Task: estimate the PBEsol result for LaSc intermetallic [P4/mmm, tetragonal] (+2% biaxial strain in the (001) plane, other dimensions held).
Answer: ⟨dNN⟩ 3.405 Å, minimum first-shell coordination distance d_min of La 3.405 Å and distance from lanthanum to the furthest atom in its first coordination sphere 3.690 Å

Task: estimate the r2SCAN result for TiO2 [P3121] (+1% uniaxial strain along [11-20], other dimensions held).
Answer: ⟨dNN⟩ 1.812 Å, minimum first-shell coordination distance d_min of Ti 1.811 Å and distance from titanium to the furthest atom in its first coordination sphere 1.813 Å

Q: What does r2SCAN give for AgCu3Ni2Sn2 [Pmm2] (+1.5% uniaxial strain along [100], other dimensions held)?
A: The ⟨dNN⟩ is 2.641 Å, the minimum first-shell coordination distance d_min of Ag is 2.734 Å and the distance from silver to the furthest atom in its first coordination sphere is 2.863 Å.

Task: estimate the PBE result for a sheet of WVSe4 (on the lattice of WMoSe4).
Answer: ⟨dNN⟩ 2.516 Å, height difference Δz between the highest and lowest atoms 3.292 Å and average V-site bond length (6 nearest neighbors) 2.511 Å

Q: What does PBEsol give for Si8C3Ge5 [Cm] (+2.4% biaxial strain in the (001) plane, other dimensions held)?
A: The ⟨dNN⟩ is 2.142 Å, the minimum first-shell coordination distance d_min of C is 1.895 Å and the distance from carbon to the furthest atom in its first coordination sphere is 2.112 Å.

Task: estimate the PBEsol result for PtPdSi (platinum palladium silicide) [I-4m2, tetragonal] (on the lattice of PtNiSi).
Answer: ⟨dNN⟩ 2.379 Å and average Pd-site bond length (4 nearest neighbors) 2.379 Å

Q: What does r2SCAN give for In2AsP [P3m1] (+2% biaxial strain in the (0001) plane, other dimensions held)?
A: The ⟨dNN⟩ is 2.613 Å, the minimum first-shell coordination distance d_min of P is 2.587 Å and the distance from phosphorus to the furthest atom in its first coordination sphere is 2.622 Å.

Task: estimate the PBE result for ordered SnS0.25Se0.25Te0.5 [P2/m, monoclinic] (+3% biaxial strain in the (001) plane, other dimensions held).
Answer: ⟨dNN⟩ 3.086 Å, minimum first-shell coordination distance d_min of Sn 3.022 Å and distance from tin to the furthest atom in its first coordination sphere 3.264 Å

Q: What does r2SCAN+rVV10 give for Ga3B5N6P2 [P3m1] (on the lattice of Al3B5N6P2)?
A: The ⟨dNN⟩ is 1.715 Å and the average Ga-site bond length (3 nearest neighbors) is 1.724 Å.

Q: What does PBE give for W5MoN6 (tungsten molybdenum nitride) [Pmm2, orthorhombic] (+1.5% shear strain between [010] and [001])?
A: The ⟨dNN⟩ is 2.165 Å, the minimum first-shell coordination distance d_min of Mo is 2.224 Å and the distance from molybdenum to the furthest atom in its first coordination sphere is 2.395 Å.

Q: What does PBEsol give for ordered PtGe0.125Si0.875 [Pm, monoclinic] (+3% biaxial strain in the (100) plane, other dimensions held)?
A: The ⟨dNN⟩ is 2.438 Å, the minimum first-shell coordination distance d_min of Pt is 2.417 Å and the distance from platinum to the furthest atom in its first coordination sphere is 3.102 Å.

Task: estimate the PBE result for L10 AuCu (+2% biaxial strain in the (001) plane, other dimensions held).
Answer: ⟨dNN⟩ 2.749 Å and minimum first-shell coordination distance d_min of Cu 2.749 Å

Q: What does PBE give for WTi2CrN4 (tungsten titanium chromium nitride) [P-3m1, trigonal] (on the lattice of WMo2CrN4)?
A: The ⟨dNN⟩ is 2.135 Å and the average Ti-site bond length (6 nearest neighbors) is 2.167 Å.

Q: What does r2SCAN give for Mn3O6Te [R-3, rhombohedral] (-2.25% biaxial strain in the (11-20) plane, other dimensions held) (remark: not the ground state)?
A: The ⟨dNN⟩ is 1.961 Å, the minimum first-shell coordination distance d_min of Mn is 2.055 Å and the distance from manganese to the furthest atom in its first coordination sphere is 2.320 Å.

Q: What does r2SCAN give for GeO4Ti [F-43m, cubic] (at 1.5 GPa) (remark: doubtful: two programs disagree under PBEsol)?
A: The ⟨dNN⟩ is 1.738 Å.

Q: What does PBEsol give for Li4Ag2ZnGe (lithium silver zinc germanide) [R3m, rhombohedral] (+1.5% uniaxial strain along [0001], other dimensions held)?
A: The ⟨dNN⟩ is 2.667 Å, the minimum first-shell coordination distance d_min of Ge is 2.672 Å and the distance from germanium to the furthest atom in its first coordination sphere is 2.716 Å.

Task: estimate the PBEsol result for Ca3Ga intermetallic [Fm-3m, cubic] (on the lattice of Sr3Ga).
Answer: ⟨dNN⟩ 3.603 Å and average Ca-site bond length (8 nearest neighbors) 3.603 Å

Task: estimate the PBE+D3(BJ) result for VS2 (vanadium sulfide) [P-3m1, trigonal] (+3.6% biaxial strain in the (0001) plane, other dimensions held).
Answer: ⟨dNN⟩ 2.361 Å, minimum first-shell coordination distance d_min of V 2.361 Å and distance from vanadium to the furthest atom in its first coordination sphere 2.361 Å

Task: estimate the PBE result for Hf4AlN3 (hafnium aluminum nitride) [P63/mmc, hexagonal] (+1.5% biaxial strain in the (0001) plane, other dimensions held).
Answer: ⟨dNN⟩ 2.355 Å, minimum first-shell coordination distance d_min of Al 2.978 Å and distance from aluminum to the furthest atom in its first coordination sphere 3.244 Å

Q: What does r2SCAN give for InGaSe3 (indium gallium selenide) [P63/mmc, hexagonal] (on the lattice of InGaS3)?
A: The ⟨dNN⟩ is 2.450 Å and the mean first-shell distance at the Se site is 2.538 Å.

Task: estimate the PBEsol result for CuAu-ordered Al0.5In0.5As (+1.6% uniaxial strain along [110], other dimensions held).
Answer: ⟨dNN⟩ 2.526 Å, minimum first-shell coordination distance d_min of In 2.631 Å and distance from indium to the furthest atom in its first coordination sphere 2.631 Å

Task: estimate the PBEsol result for AlN (aluminum nitride) [P63/mmc, hexagonal] (+1.5% uniaxial strain along [11-20], other dimensions held).
Answer: ⟨dNN⟩ 2.037 Å, minimum first-shell coordination distance d_min of N 2.037 Å and distance from nitrogen to the furthest atom in its first coordination sphere 2.057 Å

Task: estimate the PBEsol result for VNb2TaO8 [Pm] (+6.75% shear strain between [010] and [100]).
Answer: ⟨dNN⟩ 1.964 Å, minimum first-shell coordination distance d_min of V 1.947 Å and distance from vanadium to the furthest atom in its first coordination sphere 2.048 Å

Q: What does r2SCAN give for CoGeNi3Si3 [Pm, monoclinic] (+3% biaxial strain in the (010) plane, other dimensions held)?
A: The ⟨dNN⟩ is 2.307 Å, the minimum first-shell coordination distance d_min of Ge is 2.376 Å and the distance from germanium to the furthest atom in its first coordination sphere is 2.708 Å.

Q: What does r2SCAN give for LaTaO4 (lanthanum tantalum oxide) [P2/c, monoclinic] (+1% uniaxial strain along [001], other dimensions held)?
A: The ⟨dNN⟩ is 2.006 Å, the minimum first-shell coordination distance d_min of Ta is 1.868 Å and the distance from tantalum to the furthest atom in its first coordination sphere is 2.227 Å.

Q: What does PBE+D3(BJ) give for ordered GaSe0.25S0.75 [P3m1, trigonal] (+2.4% uniaxial strain along [1-100], other dimensions held)?
A: The ⟨dNN⟩ is 2.396 Å, the minimum first-shell coordination distance d_min of Se is 2.456 Å and the distance from selenium to the furthest atom in its first coordination sphere is 2.465 Å.

Task: estimate the PBE result for ordered Sc0.5Ga0.5N [P3m1, trigonal] (+3% biaxial strain in the (11-20) plane, other dimensions held).
Answer: ⟨dNN⟩ 2.042 Å, minimum first-shell coordination distance d_min of Sc 2.089 Å and distance from scandium to the furthest atom in its first coordination sphere 2.198 Å

Q: What does PBE give for ordered Sc0.875In0.125N [C2/m, monoclinic] (+2.25% uniaxial strain along [010], other dimensions held)?
A: The ⟨dNN⟩ is 2.239 Å, the minimum first-shell coordination distance d_min of Sc is 2.199 Å and the distance from scandium to the furthest atom in its first coordination sphere is 2.322 Å.

Q: What does PBE give for a sheet of PbZnSe2 (+1.5% biaxial strain in its plane)?
A: The ⟨dNN⟩ is 2.632 Å, the height difference Δz between the highest and lowest atoms is 4.997 Å, the minimum first-shell coordination distance d_min of Se is 2.435 Å and the distance from selenium to the furthest atom in its first coordination sphere is 2.829 Å.

Task: estimate the PBE result for InAl3B2N6 [P3m1] (on the lattice of GaAl3B2N6).
Answer: ⟨dNN⟩ 1.715 Å and average In-site bond length (4 nearest neighbors) 2.038 Å

Task: estimate the PBE result for VN (vanadium nitride) [P63/mmc, hexagonal] (on the lattice of MoN).
Answer: ⟨dNN⟩ 2.176 Å and average V-site bond length (6 nearest neighbors) 2.176 Å

Q: What does PBEsol give for CdFeO2 (cadmium iron oxide) [P4/mmm, tetragonal] (on the lattice of MgCdO2)?
A: The ⟨dNN⟩ is 2.262 Å and the average Fe-site bond length (6 nearest neighbors) is 2.263 Å.